{"formula": "AgAuPd₂", "sg": "Pmm2", "xc": "PBEsol", "volume [Å³ per atom]": 15.6}
{"formula": "MoO₄Sr₂", "sg": "I4/mmm", "case": "at p = 6 GPa", "xc": "SevenNet-0 (machine-learned potential)", "volume [Å³ per atom]": 14.3}
{"formula": "GeNb₃SnV₃", "sg": "Pmm2", "xc": "PET-OMat-S (machine-learned potential)", "volume [Å³ per atom]": 16.5}
{"formula": "AgNi", "sg": "P4/mmm", "case": "+1.2% uniaxial strain parallel to [001]", "xc": "PBEsol", "volume [Å³ per atom]": 13.5}